GaSb (F-43m), Sb_Ga at the (110) APB, charge 0, relative to its site in the bulk; HSE06 on r2SCAN geometries (VASP) (remark: not checked against measurements; the reference site may not be converged); site energy ΔE with a coordination shell of 1 Ga and 3 Sb, 1.0 Å from the central plane of the planar defect -0.204 eV; relative energy of the site adjacent to 4 antimony atoms at a distance of 3.3 Å from the middle of the fault -0.073 eV
F-43m InP containing 7.3×10²⁰ cm⁻³ of Si_In defects (3.7% of In sites), periodic array of neutral dopants, at the undoped r2SCAN+rVV10 lattice; r²SCAN (remark: not checked against measurements; rough, as the carriers share unlike valleys); mean Δa/a0 (free cell) -0.220 %; solute lattice expansion coefficient (linear strain per solute number density) -3.03 Å³; calculated strain-induced band-gap shift (dopant lattice strain only) 0.039 eV
BaTiO3 perovskite, (110) film at 0% biaxial strain, space group R3m, pseudocubic axes a ≤ b; GGA-PBEsol (remark: the same calculation in PBEsol on the r2SCAN+rVV10 structure missed its lab check); electronic dielectric constant along a 5.97; high-frequency dielectric constant along b 5.97; cc component of the high-frequency dielectric tensor ε∞ 5.98
W (Im-3m), P migration by the interstitial mechanism, at the highest saddle for diffusion in three dimensions, P next to 6 W; r²SCAN (remark: rough, from a coarse k-mesh); relaxation volume ΔV_rel 19.3 Å³